Calculated properties

ZnRuSrP in No. 129, neutral Ru vacancy (V$_\text{Ru}$), supercell of 32 atoms by DFT (r2SCAN) => electronic density of states near the Fermi level (within about 0.4 eV) 0.422 states/eV per atom
MoNbO$_{4}$ in No. 119, neutral Mo vacancy (V$_\text{Mo}$), supercell of 30 atoms by WC => electronic density of states near the Fermi level (within about 0.4 eV) 0.438 states/eV per atom
Bi$_{2}$In$_{3}$ScO$_{4}$ in No. 38 by hybrid DFT (HSE06) => electronic density of states near the Fermi level (within about 0.4 eV) 0.202 states/eV per atom, maximum zone-centre phonon frequency ω$_{max}$ of the modelled cell 661.5 cm^-1
TiCo2Al5 in I4/mmm by r²SCAN+rVV10 => electronic density of states near the Fermi level (within about 0.4 eV) 0.427 states/eV per atom